Simulation summary

We ran PBE on ordered GaP₀.₅As₀.₅ in P4̄m2 and found that its calculated band gap Eg is 0.81 eV. Experimentally, GaP0.5As0.5 (alloy, F-43m) has a band gap of 2.05 eV.

When CdZnSc₄O₈ in F4̄3m (lattice fixed to that of CdZnIn₄O₈) is calculated with PBEsol, the mean NN distance is 2.134 angstrom and the average Sc-site bond length (6 nearest neighbors) is 2.154 angstrom.

When GeBi3SbSe7 in P3m1 is calculated with r²SCAN+rVV10, the direction-averaged hole mass mh (harmonic mean) is 0.201 m_e.

When MgGa₂GeN₄ in Pmm2 is calculated with PBEsol, the a is 3.184 angstrom, the b lattice parameter is 6.484 angstrom, the unit-cell parameter c is 4.508 angstrom, the density is 5.217 g/cm3, the mean NN distance is 1.886 angstrom and the shortest center-to-vertex distance in the N coordination polyhedron is 1.839 angstrom.